Calculated properties

Q: What does r²SCAN give for Ga3PtLa4 (Pmm2)?
A: The 11 component of the elastic stiffness tensor in Voigt notation is 80.9 GPa, the 12 component of the elastic stiffness tensor in Voigt notation is 36.7 GPa, the 13 component of the elastic stiffness tensor in Voigt notation is 43.8 GPa, the 22 component of the elastic stiffness tensor in Voigt notation is 82.6 GPa, the 23 component of the elastic stiffness tensor in Voigt notation is 52.7 GPa and the 33 component of the elastic stiffness tensor in Voigt notation is 91.3 GPa.

Task: estimate the r2SCAN+rVV10 result for GaSbCl6 (P2_1/c).
Answer: 11 component of the elastic stiffness tensor in Voigt notation 12.1 GPa, 12 component of the elastic stiffness tensor in Voigt notation 11.5 GPa, 13 component of the elastic stiffness tensor in Voigt notation 5.9 GPa, 22 component of the elastic stiffness tensor in Voigt notation 35.9 GPa, 23 component of the elastic stiffness tensor in Voigt notation 6.5 GPa and 33 component of the elastic stiffness tensor in Voigt notation 14.2 GPa